Task: estimate the r2SCAN result for the 18 O atoms (those within 4 Å of the defect) at an O vacancy holding one H (charge -1; as H on metal; the missing O was bonded to 2 In and 1 Ga; nearest metals Zn at 1.5 Å, In at 1.9 Å, Zn at 2.1 Å, Zn at 2.6 Å and Ga at 3.0 Å) in amorphous InGaZnO4 (cooled at 270 K/ps) (remark: not checked against measurements; a learned potential made the glass; metals trap two of the electrons, and in HSE06 such forms are almost never as stable as charge +1; includes a lasting rearrangement of the glass; without the cell's charged background, about 0.2 eV higher per unit of positive charge).
Answer: mean initial-state O 1s binding-energy shift (relative to the same atoms without the defect) 0.01 eV